DFT results

| crystal | system | method | mean distance from S to 3 Ga neighbours (for the defect's S) [Å] | net spin moment [μB] |
|---|---|---|---|---|
| wurtzite gallium nitride | S-Cd pair (S_{N}–Cd_{Ga}), q = 0, point group Cs | r2SCAN | 2.220 | 0 |